First-principles data

According to DFT-r2SCAN, MoN (P21/c, monoclinic) has a formation enthalpy of -0.52 eV atom⁻¹. As measured, MoN (phase not stated) has a formation enthalpy of -70 kJ/mol, or -0.363 eV/atom. According to DFT-r2SCAN, Rb3FeO3 (C2/m) has a maximum magnetic moment on an individual atom of 3.52 μB, a magnetization of 0.00 T and an energetic preference for ferromagnetism over the lowest-lying alternative ordering of -84 meV per magnetic atom. At the DFT-PBE level, DyRuB2 (Pnma) shows a crystal density of 9.49 g/cm3, an energy relative to the most stable decomposition products of -13 meV per atom and a density of states at the Fermi level of 0.70 per eV per atom. At the DFT-PBE level, SrPtBiH (P3m1) shows a computed band-gap energy of 0.00 eV. At the DFT-r2SCAN level, Lu2MgB4O10 (P21/c) shows a magnetization M of 0.00 Bohr magnetons per atom. At the r2SCAN+rVV10 level, Co7O12 (R-3, rhombohedral) shows a crystal density of 6.34 g/cm3, an energy relative to the most stable decomposition products of 41 meV per atom, an E_coh of 4.89 eV atom⁻¹ and a density of states at the Fermi level of 0.05 per eV per atom. At the r2SCAN+D4 level, (C6H2O2Cl2)(Cl2) (P-1) shows a volume per atom of 15.2 Å3/atom. According to DFT-r2SCAN, RbReO4 (I-42m, tetragonal) has a formation enthalpy of -2.01 eV atom⁻¹. In experiments on RbReO4 (I41/a), the formation enthalpy is -256.9 kcal/mol (298 K). At the DFT-r2SCAN level, Sr8LaMn (P-3m1, trigonal) shows a crystal density of 2.88 g/cm3, an E_coh of 2.14 eV atom⁻¹ and a density of states at the Fermi level of 0.70 per eV per atom. At the DFT-HSE06 level, Mn2SnSe4 (Cmmm, orthorhombic) shows an electronic band gap at the HSE06 level of 0.55 eV. At the r2SCAN+U level, Mn7O12 (P-1, triclinic) shows a crystal density of 4.62 g/cm3 and an energy relative to the most stable decomposition products of 25 meV per atom. According to DFT-HSE06, TlBi2BS5 (P21/m, monoclinic) has a computed band-gap energy of 1.93 eV. At the DFT-r2SCAN level, EuRu2As2 (I4/mmm) shows a volume per atom of 18.8 Å3/atom. According to an optimally tuned hybrid (PBE-based), RbPF6 (P63/mmc, hexagonal) has a tuned amount of Fock exchange in the short range of 52.9 % and a spread Ω of the Wannier function used in the optimal tuning of 3.27 Å². At the DFT-r2SCAN level, LiN (Amm2, orthorhombic) (non-spin-polarized) shows a volume per atom of 9.0 Å3/atom. According to DFT-r2SCAN, CaLaNiSi2 (C2/m, monoclinic) has a formation enthalpy of -0.65 eV atom⁻¹.